* tetragonal Ir2NiSi [#140], (001) facet, outermost layer 2 Ir, subsurface NiSi: r²SCAN E_vac − E_F 5.25 eV
* ferroelectric orthorhombic hafnium(IV) oxide, Li interstitial: HSE06 (remark: further charges may be stable) free-to-bound emission linewidth at 300 K (hole capture in charge state 0) 0.72 eV
* hexagonal Ba3(BO3)P [#194], (0001) facet, outermost layer a half-occupied layer of P, subsurface Ba, from the bulk band edges: HSE06 IP 4.59 eV
* alpha-Al2O3 [R-3c], interstitial Al, in the growth that favours it most: r2SCAN with HSE06 band edges (remark: further charges may be stable) formation energy (E_F = E_g/2) 2.94 eV